Calculated properties

HSE06-D3(BJ)//r2SCAN+rVV10 run on clean m-HfO₂(1̄11), etch step *HfCl + HCl(g) → *HfCl-Cl + H (on 1 O), where Cl is shared with Hf (HCl splitting its H-Cl bond; once the site has reacted with 1 HCl), lateral cell area of 1.31 nm² (remark: not checked against measurements; a higher saddle may lie on the way; a lower path may exist; the saddle covers only a later part of the step) finished: activation barrier (from the start of the path) = 0.47 eV, transition-state energy (relative to the separated reactants) = -0.78 eV
RPBE//r2SCAN+rVV10 run on amorphous Si3N4 with 4.3 F and 4.3 NH per nm², etch step (*N)3SiF + Cl(g) → (*N)2SiClF + *N• (Cl• breaking the Si-N back bond, from the Si side), at a site with one Si that starts bonded to F at 1.58, N at 1.73, N at 1.77 and N at 1.80 Å, whose 1.80 Å bond breaks, 1.16 nm² cell (remark: r2SCAN+rVV10 missed its lab check on barriers; a barrierless path may exist; a lower path may exist; for an etchant aimed at that atom, though a free one may go elsewhere; its edge-sharing tetrahedra may be unusually reactive; one patch of a glass that a learned potential made; one site of one small amorphous model; semilocal DFT tends to lower or remove radicals' barriers; the surface is metastable, as it has a lower form) finished: activation barrier (from the adsorbed state) = 0.29 eV, reverse barrier = 1.31 eV
rev-vdW-DF2//r2SCAN+rVV10 run on hydroxylated α-Al₂O₃ (0001) with a bridging OH density of 15.3 nm⁻², reaction O-AlMeCl* + N2O → O-AlCl(OMe)* + N2 (oxidant's insertion; following O-H* + AlMe2Cl → O-AlMeCl* + CH4; the grafted Al is bonded to one O and two OH of the surface), periodic cell with a 1.37 nm² cross section (remark: not checked against measurements) finished: activation barrier (from the adsorbed state) = 1.48 eV, transition-state energy (relative to the separated reactants) = 1.15 eV, reverse barrier (from the adsorbed products) = 4.62 eV, overall barrier (largest rise from any state to a later one, desorption included) = 1.48 eV
r2SCAN+rVV10 run on α-cristobalite SiO2(101) with 4.9 single silanols per nm², reaction O-GaMe2* + N2O → O-GaMe(OMe)* + N2 (oxidant's insertion; following O-H* + GaMe3 → O-GaMe2* + CH4; the grafted Ga is bonded to one O and one OH of the surface), 1.63 nm² cell (remark: not checked against measurements) finished: activation barrier (from the adsorbed state) = 2.02 eV, transition-state energy (relative to the separated reactants) = 1.74 eV, reverse barrier (from the adsorbed products) = 4.67 eV, overall barrier (largest rise from any state to a later one, desorption included) = 2.02 eV
r2SCAN+rVV10 run on F-terminated wurtzite ZnO(101̄0) with 11.9 F/nm², ligand transfer F* + B(NMe2)3 → NMe2* + BF(NMe2)2, which hands NMe2 to a top Zn atom (originally bonded to 4 F and 1 O), lateral cell area of 1.34 nm² (remark: this method missed its lab check on barriers; a structure isn't fully relaxed; its electronic state is in doubt; other bonds change too; the path was followed in a higher electronic state; the surface is metastable, as it has a lower form) finished: activation barrier (from the adsorbed state) = 0.91 eV, transition-state energy (relative to the separated reactants) = -0.04 eV, reverse barrier (from the adsorbed products) = 1.09 eV
rev-vdW-DF2//r2SCAN+rVV10 run on H-terminated Ge(110) except at the reaction site, reaction GeCl2(g) → GeCl2* (addition to dangling bonds; the Ge atom bridges the two sites) at two bonded surface atoms (bare Ge and bare Ge), 1.36 nm² slab cell (remark: r2SCAN+rVV10 missed its lab check on barriers; a barrierless path may exist; a lower path may exist) finished: activation barrier (from the adsorbed state) = 0.25 eV, transition-state energy (relative to the separated reactants) = -0.50 eV, reverse barrier = 0.00 eV
HSE06-D3(BJ)//r2SCAN+rVV10 run on otherwise clean GaAs(110), strained by +1.5% in its plane, reaction CH3* + H* → CH4(g) (recombinative desorption) at two bonded surface atoms (Ga-CH3 and As-H), 1.39 nm² cell (remark: r2SCAN+rVV10 missed its lab check on barriers; a higher saddle may lie on the way) finished: activation barrier = 1.64 eV, reverse barrier (from the adsorbed products) = 1.93 eV
RPBE//r2SCAN+rVV10 run on bare anatase TiO₂ (101) slab, reaction ZnEt* → Zn* + Et* (further dissociation; following ZnEt2 → ZnEt* + Et*; the grafted Zn is bonded to two O of the surface), 1.16 nm² slab cell (remark: not checked against measurements; a lower path may exist) finished: activation barrier = 1.80 eV, reverse barrier = 0.04 eV
HSE06-D3(BJ)//r2SCAN+rVV10 with a ωB97M-V cluster correction run on H/Si(100)-(2×1) with one H at each end of every dimer, reaction Si-H* + GaMe3 → Si-Me* + GaHMe2 (ligand's swap with surface hydrogen), periodic cell with a 1.18 nm² cross section (remark: not checked against measurements) finished: activation barrier (from the adsorbed state) = 1.23 eV, transition-state energy (relative to the separated reactants) = 0.75 eV, reverse barrier (from the adsorbed products) = 1.35 eV, overall barrier (largest rise from any state to a later one, desorption included) = 1.23 eV
RPBE//r2SCAN+rVV10 run on glassy AlOF, ligand transfer F* + GeCl4 → Cl* + GeFCl3, which hands Cl to a top Al atom (originally bonded to 4 F and 2 O), lateral cell area of 1.39 nm² (remark: r2SCAN+rVV10 missed its lab check on barriers; one site of one small amorphous model; the starting site has a lower form) finished: activation barrier (from the adsorbed state) = 1.42 eV, transition-state energy (relative to the separated reactants) = 1.81 eV, reverse barrier (from the adsorbed products) = 1.28 eV, overall barrier (largest rise from any state to a later one, desorption included) = 1.81 eV
rev-vdW-DF2//r2SCAN+rVV10 run on LaF₃(0001) slab, ligand transfer F* + B(OCH3)3 → OCH3* + BF(OCH3)2, which hands OCH3 to a top La atom (originally bonded to 9 F), lateral cell area of 1.33 nm² (remark: r2SCAN+rVV10 missed its lab check on barriers; a higher saddle may lie on the way; a lower path may exist; the saddle covers only a later part of the step) finished: activation barrier (from the adsorbed state) = 1.12 eV, transition-state energy (relative to the separated reactants) = 0.16 eV
r2SCAN+rVV10 run on Zn₂SiO₄ glass, reaction Si-O + NH3 → Si-NH2 + H-O of one molecule with one Si-O bond, for the bond with the lowest-lying transition state identified (remark: barely checked against measurements; a learned potential made the glass; probably about 0.2 eV too low, to judge by coupled cluster on molecules; the search is unsure in glasses with a metal; includes the molecule's move from another atom, where it may react more easily) finished: activation barrier (from the molecule's lowest state beside the bond) = 1.11 eV
r2SCAN+rVV10 run on otherwise hydrogen-terminated diamond(111), reaction NH3(g) → NH2* + H* (dissociative adsorption) at two neighbouring top atoms (bare C and bare C), 0.88 nm² slab cell (remark: this method missed its lab check on barriers; a spin crossing wasn't calculated; its electronic state is in doubt) finished: activation barrier (from the adsorbed state) = 0.55 eV, reverse barrier = 3.47 eV
rev-vdW-DF2//r2SCAN+rVV10 run on α-AlF3(11-20), ligand transfer F* + B(CH3)3 → CH3* + BF(CH3)2, which hands CH3 to a top Al atom (originally bonded to 5 F), 1.39 nm² cell (remark: r2SCAN+rVV10 missed its lab check on barriers) finished: activation barrier (from the adsorbed state) = 0.39 eV, transition-state energy (relative to the separated reactants) = -0.12 eV, reverse barrier (from the adsorbed products) = 0.23 eV
r2SCAN+rVV10 run on hydroxylated hexagonal La2O3(0001), with 10.0 OH per nm², etch step *La + *OH + HF(g) → *La-F + H2O(g) (HF turning OH into H2O), periodic slab with a lateral area of 1.20 nm² (remark: not checked against measurements; a higher saddle may lie on the way; the saddle covers only a later part of the step; the surface has many forms, and lower ones may exist; the surface is metastable, as it has a lower form) finished: activation barrier (from the start of the path) = 0.46 eV, transition-state energy (relative to the separated reactants) = -1.31 eV
rev-vdW-DF2//r2SCAN+rVV10 run on TiN(111)-Ti termination, bare, etch step CF4(g) → CF3 (on 3 Ti) + F (on 3 Ti) (CF4 breaking its C-F bond), lateral cell area of 0.93 nm² (remark: not checked against measurements; its electronic state is in doubt; r2SCAN+rVV10's magnetism here may be an artefact) finished: activation barrier (from the adsorbed state) = 0.51 eV, reverse barrier = 4.17 eV, overall barrier (largest rise from any state to a later one) = 0.51 eV